* Ag2Br8PbRu in P2/m, 99Ru Mössbauer effect: r2SCAN+rVV10 Ru Mössbauer shift δ (w.r.t. Ru metal) -0.59 mm/s, eQV_zz(Ru) 0.71 mm/s, principal EFG component Vzz at the Ru site 9.23 ×10²¹ V/m², η of the EFG at Ru 0.59